formula  symmetry  method  interband ε<sub>2</sub> at 0.5 eV  interband ε<sub>2</sub> at 0.75 eV  interband ε<sub>2</sub> at 1 eV  interband ε<sub>2</sub> at 1.25 eV  interband ε<sub>2</sub> at 1.5 eV  interband ε<sub>2</sub> at 2 eV
Fe4Rh  C2/m  r2SCAN  61  46  38  31  24  19
Mg<sub>4</sub>Ag<sub>3</sub>Ga<sub>4</sub>  C2/m, no. 12  r2SCAN  92  48  29  27  34  25